DFT results

Bi2 Ga1 In1 S2 (space group Cm, monoclinic); BEEF-vdW; volume: 31.9 Å³ per atom